When Zn₃AuCa₂ [R3̄m] is calculated with MACE-MPA-0 (machine-learned potential), the C44 is 25.74 GPa, the Poisson's ratio (Voigt–Reuss–Hill average) is 0.300, the longitudinal wave speed c_L in a polycrystal is 3.725 km s⁻¹, the shear sound speed (polycrystalline) is 1.990 km s⁻¹ and the Debye temperature from elastic constants is 242.3 K. We ran DFT-r2SCAN on MgCd2HgS4 [P3m1] and found that its ΔH_f is -0.88 eV/atom. When InY₂RbS₄ [P6̄m2] is calculated with DFT-r2SCAN (remark: doubtful), the electron band mass is 1.49 m_0. When CuZr₄Sc [P4/mmm] is calculated with DFT-r2SCAN, the c-axis resistivity–mean free path product is 35.37 10⁻¹⁶ Ω m².